Computed values

bare cubic TaN(100), distorted, reaction Ru(EtCp)(dmpd) → C14H19Ru* + H* (by C-H scission, on the surface's metal atoms; Ru(EtCp)(dmpd) = (2,4-dimethylpentadienyl)(ethylcyclopentadienyl)ruthenium), 1.54 nm² cell, gas at 10 Pa / transition-state theory on r2SCAN+rVV10 (remark: this method missed its lab check on sticking probabilities; a higher saddle may lie on the way; a structure isn't fully relaxed; crowded by its periodic images; its electronic state is in doubt; other bonds change too; the adsorbed molecule has a nearly broken bond; the ideal slab's distortion is peculiar to this cell) / Arrhenius E<sub>a</sub> of the reaction from the adsorbed state at 250 °C 1.55 eV / log10 of the pre-exponential factor for the reaction from the adsorbed state in s⁻¹ at 250 °C 14.6 / log10 of the surface reaction rate constant relative to the adsorbed state, k in s⁻¹, T = 250 °C -0.3